{"formula": "an isolated pair of neutral Os and Ir atoms", "case": "lowest electronic state found", "xc": "scalar-relativistic r²SCAN", "HOMO eigenvalue at an interatomic distance of 0.45 Å [eV]": -3.46, "HOMO eigenvalue at an interatomic distance of 0.5 Å [eV]": -4.06, "HOMO eigenvalue at an interatomic distance of 0.6 Å [eV]": -4.34, "HOMO eigenvalue at an interatomic distance of 0.7 Å [eV]": -4.55, "HOMO eigenvalue at an interatomic distance of 0.8 Å [eV]": -5.05, "HOMO eigenvalue at an interatomic distance of 0.9 Å [eV]": -5.29}